First-principles data

formula & system & functional & remark & result \\
\hline
w-GaN with 18.8% Zr and 6.25% compensating vacancies on the cation sublattice & stress-free, one quasi-random Ga36Zr9N48 cell, lowest unconstrained path found for polarization reversal in 48 formula units & HSE06 on r²SCAN+rVV10 geometries & not checked against measurements & ferroelectric switching barrier 69.6 meV per formula unit \\
monoclinic ZrO2(-111) ALD starting surface with 4.5 bridging hydroxyls (OH) per nm² & reaction O-H* + ZrCp(NMe2)3 → O-Zr(NMe2)3* + CpH (first ligand exchange), 1.33 nm² cell & r²SCAN+rVV10 & - & bond distance of the new Zr-O bond in the product state 1.92 Å \\
scission of surface-bound RhCl(PF3) into surface-bound RhCl and PF3 on Rh(211) & - & harmonic transition-state theory on RPBE//rev-vdW-DF2 & - & decadic logarithm of the forward rate coefficient in s⁻¹ at 200 °C 7.4; decadic logarithm of the forward rate coefficient in s⁻¹ at 300 °C 8.2; decadic logarithm of the forward rate coefficient in s⁻¹ at 400 °C 8.8; log10 k_b (s⁻¹ per site, unit coverages) at 300 °C 5.9 \\
H2O(ads) on IrAl(110) with Al/Ir termination & - & optB88-vdW//rev-vdW-DF2 & the same calculation in rev-vdW-DF2 missed its lab check on binding energies & ΔG of adsorption at 200 °C and a pressure of 10 Pa, harmonic adsorbate model 0.47 eV; ΔG of adsorption at 300 °C and a pressure of 10 Pa, harmonic adsorbate model 0.69 eV; ΔG of adsorption at 400 °C and a pressure of 10 Pa, harmonic adsorbate model 0.90 eV \\